bare Mo(110), surface Mo atom (bonded to 10 Mo, and to 2 C and O of the adsorbate; 0.1 Å above the adsorbate-free surface's top heavy atom) beside intact adsorbed Ru(acac)3, coverage 0.65 per nm² | r2SCAN+rVV10 (remark: partly dissociated, with a bond stretched by over 18%; at best metastable, as a reacted form is lower) | shortest bond length Mo-Mo: 2.57 Å | longest bond length Mo-Mo: 3.37 Å | shortest bond length Mo-C (to the adsorbate): 2.12 Å | longest bond length Mo-C (to the adsorbate): 2.48 Å | bond length Mo-O (to the adsorbate): 2.14 Å